First-principles data

SiC in P63mc, Te on Si's site at the quadruple Shockley stacking fault (4,4) on (0001), 4H polytype, Zhdanov numbers counted towards the Si face, charge 0, relative to its hexagonal site in the bulk / PBEsol on rescaled r²SCAN geometries (VASP) (remark: not checked against measurements) / site energy (0.9 Å from the fault's middle towards the anion face, in hexagonal stacking) -0.176 eV / site energy (1.6 Å from the fault's middle towards the cation face, in cubic stacking) -0.198 eV / site energy (4.1 Å from the fault's middle towards the cation face, in cubic stacking) -0.340 eV